Simulation summary

HfTiAg2 (P4mm) was studied in HSE12s, where its calculated band gap equals 0.00 eV. Within r2SCAN meta-GGA, CsNaMg₂As₂ (P4mm) is found to have an orientationally averaged effective hole mass (harmonic average) of 0.634 mₑ. MgTaCo₂ (P4/mmm) was studied in r2SCAN meta-GGA, where its lowest q = 0 optical phonon frequency ν_opt (minus sign if imaginary) equals 152.3 1/cm. Li₂MgSiSe₃S (P1) (same cell size and shape as Li₂MgGeSe₃S) was studied in r2SCAN meta-GGA, where its mean nearest-neighbor separation equals 2.330 Å and its mean distance between the silicon site and the 4 closest atoms equals 2.252 Å. Ba₃CoN₂O (P4/mmm) was studied in DFT-LDA, where its DOS near EF (about ±0.2 eV) equals 0.609 states/eV per atom, its spin polarisation near the Fermi level equals 16.99 % and its largest on-site spin moment equals 0.978 μ_B. GdNi₄In (F-43m) was studied in PBEsol+DMFT (remark: 4f levels left out), where its calculated band gap equals 0.00 eV. LaY₃O₈ (Cm) was studied in HSE06 hybrid DFT, where its density equals 5.517 g cm⁻³, its mean nearest-neighbor separation equals 1.975 Å, its a equals 7.055 Å, its b equals 8.396 Å, its cell length c equals 5.701 Å and its lattice parameter β (conventional cell) equals 108.0 deg. Within B3LYP, SrAg2Se2 (P-3m1) is found to have a calculated band gap of 1.84 eV. H₂InI₂Br₃ (P1) was studied in rVV10, where its VRH shear modulus G equals 4.71 GPa, its Hill-averaged Young's modulus equals 12.08 GPa, its highest Γ-point phonon frequency of the simulation cell equals 1977 1/cm, its H₂InI₅–H₂InBr₅ mixing energy (P1 endmembers as reference) equals 10.98 meV atom⁻¹ and its VRH Poisson's ratio equals 0.282. Within SCAN, VMn2 (I4/mmm) is found to have a DOS near EF (about ±0.2 eV) of 1.047 states/eV per atom and a Fermi-surface average of vF of 3.380 10⁵ m/s. BaSrInAsO₆ (F-43m) was studied in r2SCAN meta-GGA (remark: doubtful), where its mean electronic dielectric constant ε∞ equals 4.406 and its static refractive index n(0) averaged over directions equals 2.099. Al₂Si₂O₇ (C2/m) was studied in r2SCAN+D3(BJ)-ATM, where its highest Γ-point phonon frequency of the simulation cell equals 1281 1/cm. Within r2SCAN meta-GGA, SrCaO₂ (I4₁/amd) (remark: without LO-TO splitting) is found to have an ω_max(Γ) of 359 1/cm. In experiments on unstrained Mg2Si (Fm-3m), the band gap is 0.79 eV. β-Mg₂Si (+4.5% [001]/[110] shear strain) was studied in HSE12, where its calculated band gap equals 0.49 eV. Cd2Mg2SSe3 (P3m1) was studied in HSE12, where its lowest q = 0 optical phonon frequency ν_opt (minus sign if imaginary) equals 33.79 1/cm. Zn₂Hg₂Se₃Te (P3m1) was studied in TASK, where its orientationally averaged effective hole mass (harmonic average) equals 0.211 mₑ.